Relaxed structures from a DFT study of Ga on Si's site at the C core of the Frank partial of vacancy type in SiC (P63mc)

They can include metastable forms and reference structures, such as a clean host or a free molecule. Learned potentials proposed many of the starting structures, and made any amorphous part.

The defect in the dipole's cell (C360GaSi359, net moment 1 μB), relaxed in r2SCAN:
720
Lattice="15.9459 -19.0004 0.0069 16.0182 19.0004 0.1043 0 0 12.3107" pbc="T T T"
Si 17.692 -13.536 0.036
C 17.71 -11.619 0.046
Si 15.936 -10.963 0.03
C 15.94 -9.071 0.037
C 3.546 2.27 0.028
Si 21.257 -10.861 0.069
C 21.255 -8.979 0.066
Si 19.475 -8.422 0.058
Si 24.801 -8.037 0.072
C 19.49 -6.537 0.069
Si 15.996 -5.931 0.054
Si 21.244 -5.858 0.076
C 16.054 -4.062 0.078
C 21.263 -3.994 0.09
Si 12.587 -3.362 0.054
Si 17.813 -3.436 0.093
C 17.892 -1.563 0.127
C 12.742 -1.535 0.114
Si 11.041 -0.908 0.124
Si 16.154 -0.938 0.121
Si 21.366 -0.91 0.141
C 16.125 0.928 0.148
Si 14.387 1.542 0.14
C 8.958 2.838 0.114
Si 5.346 3.014 0.068
C 14.284 3.402 0.123
C 19.484 3.424 0.139
Si 10.717 3.73 0.117
Si 21.24 3.993 0.14
Si 16.024 4.055 0.125
C 5.341 4.95 0.059
C 10.676 5.591 0.102
Si 7.099 5.766 0.084
C 16.002 5.929 0.109
C 21.267 5.853 0.105
Si 12.449 6.367 0.103
Si 17.764 6.575 0.107
C 7.12 7.669 0.076
C 12.465 8.246 0.091
C 17.766 8.468 0.09
Si 10.658 8.68 0.085
Si 15.989 9.08 0.089
C 10.664 10.561 0.07
C 11.036 0.887 0.161
Si 9.223 0.985 0.216
Si 19.537 1.554 0.199
C 21.272 0.919 0.289
C 8.053 -3.37 1.339
Si 8.002 -5.256 1.433
C 25.252 0.464 1.357
C 16.751 -16.741 1.538
C 13.221 -14.038 1.528
Si 15.017 -13.483 1.55
C 9.726 -11.107 1.522
Si 13.282 -10.828 1.547
C 7.948 -8.399 1.496
Si 11.524 -8.166 1.531
C 11.545 -6.289 1.532
C 6.184 -5.67 1.485
Si 9.871 -3.073 1.542
C 2.624 -2.9 1.485
Si 4.455 -2.278 1.476
Si 24.232 -1.102 1.543
C 4.316 -0.367 1.541
Si 0.739 0.332 1.508
Si 27.173 0.531 1.503
C 18.595 -14.173 1.579
Si 20.375 -13.463 1.603
C 15.037 -11.567 1.564
C 20.388 -11.549 1.607
Si 18.597 -10.974 1.59
C 18.599 -9.08 1.593
C 13.274 -8.94 1.553
C 23.927 -8.742 1.611
Si 16.832 -8.45 1.581
Si 22.122 -8.294 1.608
C 16.856 -6.564 1.593
C 22.125 -6.429 1.613
Si 18.62 -5.931 1.608
Si 13.36 -5.848 1.568
Si 23.872 -5.706 1.606
C 18.662 -4.06 1.628
C 13.431 -4 1.595
C 23.85 -3.887 1.601
Si 15.209 -3.425 1.618
Si 20.409 -3.4 1.635
Si 25.502 -2.975 1.6
C 29.105 -2.935 1.586
C 30.859 -0.304 1.59
C 6.292 2.496 1.601
C 27.351 2.52 1.587
Si 2.626 2.904 1.557
Si 29.17 3.028 1.612
Si 8.008 3.332 1.64
Si 23.867 3.8 1.582
C 8.023 5.233 1.629
C 23.923 5.645 1.594
C 13.362 5.832 1.645
C 18.633 5.934 1.65
Si 25.744 5.999 1.613
Si 9.767 6.097 1.637
Si 15.118 6.534 1.645
Si 20.408 6.512 1.641
C 9.795 7.98 1.626
Si 7.98 8.382 1.615
C 15.12 8.421 1.631
C 20.414 8.395 1.623
Si 23.99 8.716 1.609
Si 13.327 8.938 1.627
Si 18.655 9.085 1.626
C 13.32 10.838 1.612
C 18.646 10.985 1.613
Si 11.513 11.297 1.608
Si 22.209 11.418 1.606
Si 16.861 11.637 1.611
C 11.499 13.212 1.598
C 16.846 13.558 1.6
Si 13.22 14.087 1.594
Si 18.645 14.184 1.597
Si 14.964 16.756 1.587
C 15.308 -1.56 1.655
C 20.502 -1.54 1.673
C 10.065 -1.243 1.686
Si 13.584 -0.932 1.657
Si 18.745 -0.934 1.671
C 13.566 0.913 1.68
C 18.696 0.93 1.725
Si 11.823 1.485 1.693
Si 16.959 1.562 1.691
C 11.665 3.301 1.659
C 16.888 3.438 1.667
C 22.081 3.362 1.684
Si 13.4 3.98 1.659
Si 18.634 4.059 1.673
C 8.852 -0.229 1.789
Ga 6.105 0.468 1.771
Si 22.162 1.518 1.868
C 7.543 -0.758 2.123
Si 24.469 1.277 2.841
Si 7.256 -2.556 2.85
C 14.02 -16.689 3.047
Si 8.857 -7.87 3.033
C 8.86 -5.982 2.998
Si 5.339 -4.929 3.025
C 5.386 -2.964 2.998
Si 15.849 -16.089 3.074
C 15.897 -14.163 3.091
Si 17.693 -13.537 3.114
Si 12.371 -13.3 3.067
C 17.71 -11.62 3.124
C 12.379 -11.39 3.082
Si 15.937 -10.964 3.108
Si 21.257 -10.863 3.149
Si 10.634 -10.58 3.064
C 15.941 -9.071 3.114
C 21.256 -8.98 3.145
C 10.608 -8.695 3.065
Si 14.185 -8.373 3.098
Si 19.476 -8.422 3.136
Si 24.801 -8.038 3.15
C 14.215 -6.498 3.108
C 19.49 -6.537 3.147
C 24.805 -6.168 3.145
Si 15.997 -5.932 3.131
Si 10.688 -5.607 3.067
Si 26.525 -5.269 3.143
C 10.758 -3.749 3.09
Si 12.588 -3.364 3.135
Si 22.998 -3.313 3.139
C 26.495 -3.34 3.137
Si 28.155 -2.334 3.12
C 23.161 -1.417 3.112
C 1.65 -0.313 3.058
C 28.043 -0.271 3.069
Si 3.466 0.32 3.071
Si 29.936 0.357 3.12
C 3.547 2.268 3.098
Si 5.344 3.019 3.129
C 24.685 3.093 3.102
Si 26.531 3.323 3.131
C 5.345 4.946 3.147
Si 23.066 6.328 3.143
C 23.071 8.199 3.146
C 10.664 10.561 3.149
C 21.309 10.851 3.148
Si 14.177 11.552 3.149
Si 19.547 11.599 3.15
C 14.15 13.493 3.136
C 19.546 13.524 3.137
Si 15.933 14.191 3.136
C 15.897 16.119 3.128
Si 17.721 16.758 3.132
Si 21.244 -5.858 3.154
C 16.054 -4.062 3.155
C 21.263 -3.994 3.168
Si 17.813 -3.436 3.17
C 17.893 -1.563 3.204
C 12.75 -1.536 3.199
Si 11.052 -0.911 3.216
Si 16.156 -0.938 3.198
Si 21.366 -0.91 3.219
C 11.047 0.886 3.245
C 16.128 0.927 3.225
Si 14.391 1.542 3.217
C 8.958 2.832 3.185
C 14.285 3.402 3.2
C 19.484 3.424 3.217
Si 10.722 3.731 3.194
Si 21.239 3.993 3.217
Si 16.025 4.055 3.203
C 26.591 5.243 3.151
C 10.676 5.591 3.179
Si 7.102 5.765 3.162
C 16.003 5.929 3.187
C 21.267 5.853 3.182
Si 12.45 6.367 3.181
Si 17.764 6.575 3.185
C 7.121 7.667 3.155
C 12.465 8.247 3.169
C 17.766 8.468 3.168
Si 10.658 8.68 3.163
Si 21.32 8.96 3.158
Si 15.99 9.08 3.167
C 15.977 10.983 3.154
Si 9.239 0.986 3.312
Si 19.537 1.554 3.276
C 21.272 0.919 3.367
C 8.054 -3.379 4.448
C 25.251 0.464 4.435
Si 8.005 -5.259 4.523
C 16.754 -16.74 4.616
C 13.22 -14.038 4.606
Si 15.017 -13.483 4.627
C 15.037 -11.567 4.641
C 9.726 -11.107 4.6
Si 13.283 -10.828 4.625
C 13.274 -8.94 4.631
C 7.948 -8.401 4.573
Si 11.525 -8.168 4.608
C 11.547 -6.292 4.609
Si 13.361 -5.85 4.645
C 6.186 -5.671 4.565
Si 9.866 -3.07 4.623
C 2.64 -2.883 4.562
Si 4.481 -2.279 4.556
Si 24.232 -1.102 4.621
C 4.403 -0.323 4.615
Si 0.746 0.334 4.592
Si 6.149 0.418 4.551
Si 27.173 0.531 4.581
Si 2.631 2.902 4.636
C 18.596 -14.176 4.657
Si 20.377 -13.469 4.686
C 20.389 -11.553 4.686
Si 18.597 -10.976 4.668
C 18.6 -9.081 4.67
C 23.927 -8.743 4.689
Si 16.833 -8.451 4.659
Si 22.122 -8.295 4.685
C 16.856 -6.565 4.671
C 22.125 -6.429 4.691
Si 18.62 -5.931 4.686
Si 23.872 -5.707 4.684
C 18.661 -4.06 4.706
C 13.434 -4.002 4.673
C 23.85 -3.887 4.679
Si 15.211 -3.426 4.696
Si 20.408 -3.4 4.713
Si 25.502 -2.975 4.677
C 29.107 -2.934 4.664
C 15.314 -1.561 4.734
Si 13.593 -0.932 4.737
Si 18.745 -0.935 4.749
C 30.863 -0.302 4.67
C 6.285 2.385 4.678
C 27.351 2.52 4.664
Si 29.17 3.028 4.689
Si 8.014 3.307 4.72
C 11.667 3.303 4.738
C 16.888 3.438 4.745
Si 23.866 3.8 4.66
Si 13.402 3.982 4.737
C 8.015 5.214 4.705
C 23.923 5.645 4.672
C 13.363 5.833 4.723
C 18.633 5.934 4.727
Si 25.744 5.999 4.69
Si 9.767 6.091 4.715
Si 15.119 6.535 4.723
Si 20.408 6.512 4.718
C 9.793 7.976 4.703
Si 7.979 8.38 4.693
C 15.12 8.421 4.709
C 20.414 8.395 4.7
Si 23.989 8.715 4.686
Si 13.327 8.938 4.705
Si 18.655 9.086 4.704
C 13.32 10.838 4.69
C 18.648 10.987 4.691
Si 11.513 11.297 4.686
Si 22.209 11.418 4.685
Si 16.864 11.64 4.689
C 11.499 13.212 4.676
C 16.851 13.564 4.677
Si 13.22 14.088 4.671
Si 18.654 14.19 4.676
Si 14.966 16.758 4.665
C 20.502 -1.54 4.751
C 10.037 -1.234 4.758
C 13.576 0.914 4.757
C 18.695 0.93 4.803
Si 11.837 1.488 4.773
Si 16.958 1.562 4.769
C 22.081 3.362 4.761
Si 18.634 4.058 4.751
C 8.819 -0.191 4.875
Si 22.162 1.518 4.946
C 7.462 -0.709 5.163
Si 7.247 -2.484 5.942
Si 24.469 1.276 5.918
C 14.02 -16.689 6.124
Si 12.371 -13.301 6.144
Si 10.635 -10.582 6.142
C 10.61 -8.698 6.142
Si 8.859 -7.878 6.11
C 8.866 -5.997 6.074
Si 10.69 -5.609 6.143
Si 5.345 -4.923 6.104
C 5.386 -2.959 6.082
C 1.683 -0.307 6.131
C 28.043 -0.27 6.146
Si 15.849 -16.088 6.151
C 15.896 -14.163 6.168
Si 17.692 -13.538 6.191
C 17.709 -11.621 6.201
C 12.38 -11.391 6.159
Si 15.936 -10.964 6.185
Si 21.258 -10.864 6.224
C 15.941 -9.072 6.192
C 21.256 -8.981 6.222
Si 14.186 -8.374 6.176
Si 19.476 -8.423 6.214
Si 24.801 -8.038 6.227
C 14.215 -6.499 6.186
C 19.49 -6.538 6.224
C 24.805 -6.168 6.222
Si 15.997 -5.932 6.21
Si 21.244 -5.859 6.231
Si 26.526 -5.269 6.22
C 16.054 -4.063 6.234
C 21.262 -3.994 6.246
C 10.762 -3.752 6.163
Si 12.59 -3.364 6.21
Si 17.813 -3.436 6.249
Si 22.998 -3.313 6.216
C 26.495 -3.34 6.215
Si 28.155 -2.334 6.197
C 23.161 -1.417 6.19
Si 3.518 0.337 6.17
Si 29.934 0.358 6.197
C 3.552 2.269 6.181
Si 5.354 2.972 6.226
C 24.685 3.093 6.18
Si 26.531 3.323 6.209
C 5.351 4.918 6.218
C 26.591 5.243 6.229
Si 7.101 5.756 6.24
Si 23.066 6.328 6.22
C 7.121 7.661 6.231
C 12.464 8.246 6.246
C 23.071 8.199 6.224
C 17.766 8.469 6.246
Si 10.657 8.678 6.24
Si 21.32 8.959 6.235
Si 15.99 9.081 6.245
C 10.664 10.56 6.226
C 21.309 10.849 6.225
C 15.977 10.985 6.231
Si 14.178 11.553 6.226
Si 19.549 11.602 6.227
C 14.152 13.495 6.213
C 19.55 13.527 6.216
Si 15.936 14.194 6.214
C 15.903 16.124 6.205
Si 17.73 16.765 6.21
C 17.893 -1.563 6.283
C 12.749 -1.537 6.27
Si 11.05 -0.909 6.282
Si 16.156 -0.938 6.278
Si 21.366 -0.91 6.297
C 11.06 0.889 6.315
C 16.128 0.927 6.305
Si 14.391 1.542 6.298
C 8.962 2.837 6.269
C 14.285 3.402 6.279
C 19.484 3.424 6.295
Si 10.721 3.731 6.274
Si 21.239 3.993 6.295
Si 16.025 4.055 6.281
C 10.676 5.591 6.258
C 16.003 5.929 6.265
C 21.267 5.853 6.26
Si 12.45 6.367 6.259
Si 17.765 6.575 6.263
C 21.272 0.919 6.444
Si 9.251 0.992 6.373
Si 19.537 1.554 6.354
C 8.07 -3.42 7.499
C 25.251 0.465 7.512
C 6.187 -5.676 7.642
Si 8.012 -5.279 7.594
C 2.637 -2.88 7.641
Si 4.477 -2.269 7.633
C 16.753 -16.739 7.691
C 18.595 -14.174 7.733
C 13.221 -14.038 7.683
Si 15.017 -13.483 7.705
C 15.037 -11.567 7.719
C 9.726 -11.108 7.678
Si 18.597 -10.976 7.744
Si 13.283 -10.828 7.703
C 18.6 -9.082 7.748
C 13.274 -8.94 7.709
Si 16.833 -8.451 7.736
C 7.949 -8.403 7.652
Si 11.524 -8.168 7.686
C 16.857 -6.565 7.748
C 11.547 -6.292 7.688
Si 13.361 -5.849 7.724
Si 9.871 -3.078 7.694
C 29.107 -2.934 7.741
Si 24.232 -1.102 7.698
C 4.414 -0.316 7.715
C 30.864 -0.302 7.742
Si 0.746 0.335 7.66
Si 27.172 0.531 7.658
C 27.351 2.52 7.742
Si 2.628 2.905 7.715
Si 23.866 3.8 7.737
C 23.923 5.644 7.75
Si 13.22 14.088 7.749
Si 14.966 16.758 7.741
Si 20.377 -13.471 7.755
C 20.39 -11.555 7.758
C 23.927 -8.743 7.766
Si 22.122 -8.295 7.763
C 22.125 -6.429 7.768
Si 18.62 -5.931 7.764
Si 23.872 -5.706 7.761
C 18.662 -4.06 7.784
C 13.432 -4.001 7.752
C 23.85 -3.887 7.757
Si 15.21 -3.426 7.774
Si 20.409 -3.4 7.791
Si 25.502 -2.975 7.755
C 15.308 -1.561 7.812
C 20.503 -1.54 7.829
C 10.05 -1.24 7.824
Si 13.584 -0.932 7.814
Si 18.745 -0.934 7.828
C 13.571 0.913 7.838
Si 16.959 1.562 7.848
C 6.291 2.396 7.773
Si 29.17 3.028 7.767
Si 8.011 3.311 7.802
C 11.665 3.302 7.818
C 16.888 3.438 7.823
C 22.081 3.362 7.839
Si 13.4 3.98 7.816
Si 18.634 4.059 7.829
C 8.015 5.218 7.785
C 13.362 5.832 7.801
C 18.633 5.934 7.805
Si 25.744 5.998 7.768
Si 9.766 6.092 7.793
Si 15.118 6.534 7.801
Si 20.408 6.512 7.796
C 9.793 7.976 7.781
Si 7.979 8.379 7.77
C 15.12 8.421 7.786
C 20.414 8.394 7.778
Si 23.99 8.714 7.765
Si 13.327 8.938 7.782
Si 18.655 9.086 7.781
C 13.32 10.838 7.767
C 18.648 10.987 7.768
Si 11.513 11.297 7.763
Si 22.209 11.415 7.762
Si 16.864 11.641 7.767
C 11.499 13.212 7.753
C 16.852 13.565 7.755
Si 18.654 14.192 7.753
C 8.834 -0.201 7.89
C 18.696 0.93 7.881
Si 11.829 1.485 7.852
C 7.48 -0.772 7.996
Si 22.162 1.518 8.024
Si 6.114 0.467 8.179
Si 7.25 -2.537 8.938
Si 24.469 1.276 8.996
C 5.384 -2.963 9.149
C 14.02 -16.689 9.201
Si 15.849 -16.088 9.229
C 15.897 -14.163 9.245
Si 12.371 -13.301 9.222
C 12.38 -11.391 9.237
Si 10.635 -10.582 9.22
C 10.61 -8.698 9.221
Si 8.859 -7.878 9.19
C 8.865 -5.996 9.156
Si 10.689 -5.608 9.222
Si 5.341 -4.928 9.178
C 10.758 -3.749 9.244
C 1.651 -0.311 9.205
C 28.043 -0.271 9.222
Si 3.462 0.325 9.244
Si 17.693 -13.537 9.269
C 17.71 -11.62 9.278
Si 15.936 -10.964 9.263
Si 21.257 -10.863 9.301
C 15.941 -9.071 9.269
C 21.256 -8.98 9.298
Si 14.185 -8.374 9.253
Si 19.476 -8.422 9.291
Si 24.801 -8.038 9.304
C 14.215 -6.499 9.264
C 19.49 -6.537 9.302
C 24.805 -6.168 9.3
Si 15.997 -5.932 9.287
Si 21.244 -5.859 9.309
Si 26.525 -5.269 9.298
C 16.054 -4.062 9.311
C 21.263 -3.994 9.323
Si 12.587 -3.363 9.289
Si 17.813 -3.436 9.326
Si 22.999 -3.313 9.294
C 26.495 -3.34 9.292
Si 28.155 -2.334 9.274
C 23.161 -1.417 9.268
Si 29.935 0.357 9.273
C 3.544 2.272 9.259
C 8.956 2.834 9.346
Si 5.344 3.018 9.303
C 24.685 3.093 9.258
Si 26.531 3.323 9.286
C 5.344 4.943 9.296
C 26.591 5.243 9.307
C 10.675 5.59 9.335
Si 7.101 5.762 9.318
C 16.003 5.929 9.342
C 21.267 5.852 9.338
Si 23.066 6.327 9.298
Si 12.448 6.367 9.337
Si 17.764 6.575 9.34
C 7.121 7.665 9.309
C 12.464 8.246 9.324
C 23.071 8.198 9.303
C 17.766 8.468 9.323
Si 10.657 8.678 9.318
Si 21.32 8.959 9.313
Si 15.99 9.081 9.322
C 10.664 10.56 9.303
C 21.309 10.849 9.304
C 15.977 10.984 9.308
Si 14.177 11.552 9.303
Si 19.548 11.6 9.305
C 14.151 13.494 9.29
C 19.547 13.525 9.293
Si 15.933 14.192 9.291
C 15.898 16.121 9.282
Si 17.72 16.761 9.287
C 17.892 -1.563 9.36
C 12.739 -1.535 9.351
Si 11.035 -0.912 9.362
Si 16.155 -0.938 9.355
Si 21.366 -0.91 9.375
C 11.035 0.884 9.393
C 16.127 0.928 9.383
Si 9.219 0.975 9.432
Si 14.39 1.542 9.375
Si 19.537 1.554 9.432
C 14.285 3.402 9.357
C 19.484 3.424 9.373
Si 10.716 3.728 9.352
Si 21.239 3.993 9.373
Si 16.025 4.055 9.359
C 21.272 0.919 9.522
C 8.05 -3.38 10.57
Si 6.095 0.459 10.588
C 25.252 0.464 10.59
C 7.948 -8.402 10.73
C 6.184 -5.672 10.719
Si 8.003 -5.261 10.667
C 2.63 -2.887 10.715
Si 4.464 -2.272 10.709
Si 0.736 0.333 10.744
Si 27.173 0.531 10.735
C 16.751 -16.74 10.77
C 18.594 -14.172 10.812
C 13.221 -14.038 10.761
Si 15.017 -13.483 10.783
Si 20.373 -13.46 10.837
C 15.037 -11.567 10.797
C 20.387 -11.547 10.836
C 9.726 -11.107 10.756
Si 18.596 -10.973 10.822
Si 13.283 -10.828 10.78
C 18.599 -9.079 10.826
C 13.274 -8.94 10.786
C 23.927 -8.742 10.844
Si 16.832 -8.45 10.814
Si 22.122 -8.295 10.84
Si 11.525 -8.167 10.764
C 16.856 -6.564 10.826
C 22.125 -6.429 10.846
C 11.547 -6.291 10.765
Si 18.62 -5.931 10.841
Si 13.361 -5.849 10.801
Si 23.872 -5.707 10.839
C 13.433 -4.001 10.829
C 23.85 -3.887 10.834
Si 9.86 -3.069 10.773
Si 25.502 -2.975 10.833
C 29.105 -2.935 10.818
Si 24.233 -1.102 10.776
C 4.362 -0.328 10.787
C 30.857 -0.303 10.821
C 27.351 2.52 10.819
Si 2.627 2.905 10.797
Si 29.17 3.028 10.844
Si 23.867 3.8 10.815
C 23.923 5.645 10.828
Si 25.744 5.998 10.846
Si 7.979 8.382 10.848
Si 23.989 8.714 10.843
C 13.32 10.838 10.845
C 18.647 10.985 10.846
Si 11.513 11.297 10.84
Si 22.208 11.417 10.84
Si 16.862 11.639 10.844
C 11.499 13.212 10.83
C 16.848 13.562 10.832
Si 13.219 14.087 10.826
Si 18.649 14.188 10.83
Si 14.963 16.757 10.82
C 18.661 -4.06 10.861
Si 15.209 -3.425 10.851
Si 20.409 -3.4 10.869
C 15.308 -1.56 10.889
C 20.502 -1.54 10.906
C 10.02 -1.233 10.913
Si 13.584 -0.931 10.889
Si 18.745 -0.934 10.905
C 13.565 0.914 10.913
Si 11.82 1.485 10.925
Si 16.958 1.562 10.925
C 6.271 2.426 10.857
Si 8.004 3.311 10.879
C 11.663 3.301 10.893
C 16.888 3.438 10.901
C 22.081 3.362 10.917
Si 13.399 3.98 10.892
Si 18.634 4.059 10.907
C 8.015 5.22 10.863
C 13.362 5.832 10.878
C 18.633 5.934 10.883
Si 9.765 6.092 10.871
Si 15.118 6.534 10.878
Si 20.408 6.512 10.874
C 9.793 7.977 10.859
C 15.12 8.42 10.863
C 20.414 8.394 10.856
Si 13.327 8.938 10.86
Si 18.655 9.085 10.859
C 8.792 -0.192 11.001
C 18.696 0.93 10.959
Si 22.162 1.518 11.101
C 7.425 -0.707 11.27
Si 7.221 -2.514 12.031
Si 24.469 1.276 12.073
C 8.861 -5.985 12.229
C 5.371 -2.967 12.229
C 14.019 -16.689 12.28
Si 15.847 -16.088 12.307
C 15.896 -14.163 12.323
Si 12.371 -13.3 12.3
C 12.38 -11.39 12.315
Si 10.634 -10.581 12.297
C 10.609 -8.695 12.298
Si 14.185 -8.373 12.331
Si 8.857 -7.873 12.266
C 14.215 -6.498 12.342
Si 10.688 -5.607 12.298
Si 5.335 -4.928 12.256
C 10.756 -3.748 12.318
C 23.162 -1.417 12.345
C 1.651 -0.311 12.281
C 28.042 -0.271 12.301
Si 3.479 0.323 12.322
C 24.685 3.093 12.335
C 24.805 -6.167 12.378
Si 26.525 -5.269 12.376
Si 22.999 -3.313 12.371
C 26.495 -3.34 12.37
Si 28.155 -2.335 12.352
Si 29.933 0.357 12.352
Si 26.531 3.323 12.364
C 26.591 5.243 12.385
Si 23.066 6.328 12.376
C 23.071 8.199 12.381
Si 21.32 8.96 12.391
C 21.308 10.85 12.381
C 15.976 10.983 12.385
Si 14.176 11.551 12.381
Si 19.546 11.599 12.382
C 14.149 13.493 12.368
C 19.544 13.522 12.37
Si 15.932 14.19 12.369
C 15.896 16.119 12.36
Si 17.719 16.76 12.366
